Computed values

When GeS₂ (#122) is calculated with PBEsol+D3(BJ) (remark: doubtful: it relaxed to a cell whose proportions differ from the given one's by over 8%), the electron band mass is 0.56 m0.

We ran rev-vdW-DF2 on B₂ClBr₅ (#6) and found that its electron band mass is 1.89 m0.

When reidite (ZrSiO₄) (#88) ((110) plane strained biaxially by +1.5%) is calculated with hybrid DFT (HSE06) (remark: doubtful), the electron band mass is 3.87 m0.

We ran DFT-PBEsol on AgNaTa₂O₆ (#38) (remark: doubtful) and found that its electron band mass is 0.40 m0.